Simulation summary

Tl2TiF6 [P-3m1]
functional: DD-r²SCANH with spin-orbit coupling
difference between the lowest direct and fundamental band gaps (E$_{dir}$ − E$_g$) in DD-r2SCANH: 0.12 eV

trigonal KCl$_3$ (potassium trichloride) [P-3c1, No. 165]
functional: DD-r²SCANH
difference between the lowest direct and fundamental band gaps (E$_{dir}$ − E$_g$) in DD-r2SCANH: 0.00 eV

trigonal RbAlMo$_2$O$_8$ (rubidium aluminum molybdate) [P-3m1, No. 164]
functional: DD-r²SCANH with spin-orbit coupling
difference between the lowest direct and fundamental band gaps (E$_{dir}$ − E$_g$) in DD-r2SCANH: 0.00 eV

spinel CdGa2O4 [Fd-3m]
functional: DD-r²SCANH with spin-orbit coupling
difference between the lowest direct and fundamental band gaps (E$_{dir}$ − E$_g$) in DD-r2SCANH: 0.08 eV

TlBF4 [Pnma]
functional: DD-r²SCANH with spin-orbit coupling
difference between the lowest direct and fundamental band gaps (E$_{dir}$ − E$_g$) in DD-r2SCANH: 0.05 eV

rhombohedral MgSO$_4$ (magnesium sulphate) [R-3c, No. 167]
functional: DD-r²SCANH
difference between the lowest direct and fundamental band gaps (E$_{dir}$ − E$_g$) in DD-r2SCANH: 0.00 eV

orthorhombic Na$_2$SeO$_4$ (sodium selenate) [Fddd, No. 70]
functional: DD-r²SCANH with spin-orbit coupling
difference between the lowest direct and fundamental band gaps (E$_{dir}$ − E$_g$) in DD-r2SCANH: 0.08 eV

C11H9O10 [R-3]
functional: DD-r²SCANH
difference between the lowest direct and fundamental band gaps (E$_{dir}$ − E$_g$) in DD-r2SCANH: 0.00 eV

rhombohedral Y$_2$GeI$_2$ [R-3m, No. 166]
functional: DD-r²SCANH with spin-orbit coupling
difference between the lowest direct and fundamental band gaps (E$_{dir}$ − E$_g$) in DD-r2SCANH: 0.53 eV

orthorhombic SrB$_4$O$_7$ (strontium tetraborate) [Pmn2$_1$, No. 31]
functional: DD-r²SCANH with spin-orbit coupling
difference between the lowest direct and fundamental band gaps (E$_{dir}$ − E$_g$) in DD-r2SCANH: 0.36 eV

orthorhombic CsTeF$_5$ (cesium pentafluorotellurate(IV)) [Pnma, No. 62]
functional: DD-r²SCANH with spin-orbit coupling
difference between the lowest direct and fundamental band gaps (E$_{dir}$ − E$_g$) in DD-r2SCANH: 0.01 eV

tetragonal ZrOS [P4/nmm]
functional: DD-r²SCANH with spin-orbit coupling
difference between the lowest direct and fundamental band gaps (E$_{dir}$ − E$_g$) in DD-r2SCANH: 0.00 eV

tetragonal TlPb$_2$O$_2$Br [P4/nmm, No. 129]
functional: DD-r²SCANH with spin-orbit coupling
difference between the lowest direct and fundamental band gaps (E$_{dir}$ − E$_g$) in DD-r2SCANH: 0.02 eV

Li2SiO3 [Cmc21]
functional: DD-r²SCANH
difference between the lowest direct and fundamental band gaps (E$_{dir}$ − E$_g$) in DD-r2SCANH: 0.35 eV

orthorhombic Pb$_2$MgWO$_6$ (lead magnesium tungstate) [Pnma, No. 62]
functional: DD-r²SCANH with spin-orbit coupling
difference between the lowest direct and fundamental band gaps (E$_{dir}$ − E$_g$) in DD-r2SCANH: 0.00 eV

monoclinic Cs$_2$W$_2$O$_7$ (cesium ditungstate) [C2/c, No. 15]
functional: DD-r²SCANH with spin-orbit coupling
difference between the lowest direct and fundamental band gaps (E$_{dir}$ − E$_g$) in DD-r2SCANH: 0.01 eV

orthorhombic CH$_2$O$_2$ [Pna2$_1$, No. 33]
functional: DD-r²SCANH
difference between the lowest direct and fundamental band gaps (E$_{dir}$ − E$_g$) in DD-r2SCANH: 0.13 eV

orthorhombic KMgCl$_3$ (potassium magnesium chloride) [Pnma, No. 62]
functional: DD-r²SCANH
difference between the lowest direct and fundamental band gaps (E$_{dir}$ − E$_g$) in DD-r2SCANH: 0.00 eV

TlPb2F7 [C2/m]
functional: DD-r²SCANH with spin-orbit coupling
difference between the lowest direct and fundamental band gaps (E$_{dir}$ − E$_g$) in DD-r2SCANH: 0.09 eV

rhombohedral TlScSe$_2$ [R-3m, No. 166]
functional: DD-r²SCANH with spin-orbit coupling
difference between the lowest direct and fundamental band gaps (E$_{dir}$ − E$_g$) in DD-r2SCANH: 0.82 eV

O3-NaScO2 [R-3m]
functional: DD-r²SCANH
difference between the lowest direct and fundamental band gaps (E$_{dir}$ − E$_g$) in DD-r2SCANH: 0.73 eV

Na2MoO4 [Fd-3m]
functional: DD-r²SCANH with spin-orbit coupling
difference between the lowest direct and fundamental band gaps (E$_{dir}$ − E$_g$) in DD-r2SCANH: 0.02 eV

orthorhombic Cs$_3$(HF$_2$)$_2$I [Amm2, No. 38]
functional: DD-r²SCANH with spin-orbit coupling
difference between the lowest direct and fundamental band gaps (E$_{dir}$ − E$_g$) in DD-r2SCANH: 0.00 eV

tetragonal Cs$_3$NaW$_2$O$_8$ [P-4, No. 81]
functional: DD-r²SCANH with spin-orbit coupling
difference between the lowest direct and fundamental band gaps (E$_{dir}$ − E$_g$) in DD-r2SCANH: 0.00 eV